## manganese monoselenide (space group Pmc21)
GGA-PBE results
maximum atom-resolved spin moment: 4.434 Bohr magnetons

## Mo2STe7W2 (space group Pm)
GW (G0W0@PBEsol) results
calculated band gap: 0.91 eV